Simulation summary

Task: estimate the r2SCAN meta-GGA result for orthorhombic Ti2CuZn3 (Fmmm, No. 69).
Answer: resistivity times mean free path along worst axis 32.6 ×10⁻¹⁶ Ω m² and spin polarisation of current -43 %

Q: What does r2SCAN meta-GGA give for orthorhombic ScZnAl2 (Ama2, No. 40)?
A: The resistivity times mean free path along worst axis is 17.3 ×10⁻¹⁶ Ω m².